First-principles data

HSE06 at r2SCAN's lattice predicts that a nearest-neighbor Sn_Hf–N_O pair in monoclinic hafnium dioxide (P21/c) (charge +4, at a 3-fold site of O, C1 symmetry, local vibrational mode: the highest of 2) (remark: its lab check passed, but had no case like this) has a harmonic vibrational wavenumber of 1171 cm⁻¹. DFT (PBEsol) gives the band of the Si-H stretch of SiH bonded to two Cl and Si (one mode per cell) at the reacting site after the step SiH2Cl2(g) → SiHCl2* + H* (at two neighbouring top atoms (bare Si and bare Si)) on otherwise H-covered Si(111) (1.2 nm² cell) (remark: the product may have lower forms) an ω_harm of 2147 cm⁻¹. rev-vdW-DF2 predicts that the band of the symmetric C-H stretch of CH3 bonded to C (3 modes per cell) at the reacting site before the step O-H* + O-Hf(NEtMe)3* → (O)2Hf(NEtMe)2* + HNEtMe (earlier: Hf(NEtMe)4 binds at O-H and loses NEtMe as HNEtMe) on OH-terminated amorphous SiO2 (4.1 OH nm⁻²) (1.5 nm² cell) (remark: such values missed their lab check in r2SCAN+rVV10; one small patch, and a learned potential made the glass) has an intensity-weighted harmonic frequency ΣI_iω_i/ΣI_i of 2928 cm⁻¹. RPBE at r2SCAN's lattice predicts that interstitial C next to interstitial O in 4H-SiC (P63mc) (4H polytype, charge 0, C1 symmetry, local vibrational mode: the 3rd highest of 6, shared by the defect's C and O) has a harmonic vibrational wavenumber of 1003 cm⁻¹. RPBE at r2SCAN's lattice predicts that the H_i defect in hafnon (hafnium(IV) silicate) (charge +1, C1 symmetry, local vibrational mode: the highest of 4, mainly a stretch of O-H) (remark: rough, as the stretch pulls hard on its neighbours) has a harmonic vibrational wavenumber of 3003 cm⁻¹. rev-vdW-DF2 predicts that the band of the symmetric C-H stretch of CH3 bonded to C (mixed with the symmetric C-H stretch of CH2 bonded to two C; one mode per cell) at the reacting site after the step N-H* + Si(nPr)Cl3 → N-Si(nPr)Cl2* + HCl on β-Si3N4(0001) (NH2: 6.0 nm⁻², NH: 6.0 nm⁻²) (1.5 nm² cell) (remark: such values missed their lab check in r2SCAN+rVV10; the product may have lower forms) has an ω_harm of 2929 cm⁻¹. r2SCAN+rVV10 predicts that a gain peak (mostly the symmetric N-H stretch of hydrogen-bonded NH2 bonded to Al) in the infrared difference spectrum (after less before, reacting groups only, field normal to the surface, 20 cm-1 line width) of the step N-H* + Hf(NMe2)4 → N-Hf(NMe2)3* + HNMe2 on (10-10) face of AlN whose topmost Al atoms each carry one NH2 and whose topmost N atoms each carry one H (0.9 nm² cell) (remark: noisy force constants; the product may have lower forms) has an ω_harm of 3437 cm⁻¹. RPBE at r2SCAN's lattice gives a nearest-neighbor V_Ga–N_O pair in monoclinic gallia (charge +3, at a 4-fold site of Ga and a 3-fold site of O, C1 but nearly Cs symmetry, local vibrational mode: the highest of 3) (remark: its lab check passed, but had no case like this; the defect's name may not fit its relaxed structure) a harmonic vibrational wavenumber of 1004 cm⁻¹. rev-vdW-DF2 gives the band of the O-H stretch of OH bonded to two Al (the lower in wavenumber of 2 such; 2 modes per cell) at the reacting site before the step O-H* + HfCl4 → O-HfCl3* + HCl on hydroxylated α-Al2O3(0001) (15.3 bridging OH/nm²) (1.4 nm² cell) (remark: such values missed their lab check in r2SCAN+rVV10) an intensity-weighted harmonic frequency ΣI_iω_i/ΣI_i of 3672 cm⁻¹. DFT (PBEsol) predicts that the band of the bend of OH bonded to Ga (one mode per cell) at the reacting site after the step H2O(g) → OH* + H* (at two bonded surface atoms (bare Ga and bare N)) on clean GaN(10-10) (1.3 nm² cell) (remark: the product may have lower forms) has an ω_harm of 880 cm⁻¹. r2SCAN+rVV10 gives the band of the C-H stretch of CH3 bonded to N (the 2nd highest in wavenumber of 5 such; 4 modes per cell) at the reacting site after the step Hf(NMe2)4 → Hf(NMe2)3* + NMe2* on Ru(0001) with no preadsorbed species (1.0 nm² cell) (remark: such values missed their lab check in r2SCAN+rVV10; the product may have lower forms) an intensity-weighted harmonic frequency ΣI_iω_i/ΣI_i of 2961 cm⁻¹, an anharmonic wavenumber estimated from a Morse potential of 2823 cm⁻¹ and a harmonic band position after H → D exchange of 2175 cm⁻¹. ωB97X-D3(BJ) predicts that gaseous CH2Cl (name: chloromethyl radical) has a harmonic frequency ω_1 (of 6 modes, lowest first) of 231 cm⁻¹, a harmonic frequency ω_2 (of 6 modes, lowest first) of 872 cm⁻¹, a harmonic frequency ω_3 (of 6 modes, lowest first) of 1006 cm⁻¹, a harmonic frequency ω_4 (of 6 modes, lowest first) of 1430 cm⁻¹, a harmonic frequency ω_5 (of 6 modes, lowest first) of 3198 cm⁻¹ and a harmonic frequency ω_6 (of 6 modes, lowest first) of 3344 cm⁻¹.